First-principles data

compound  space group  method  volume [Å³ per atom]
TaNb2WO8  Cmm2  LDA  11.5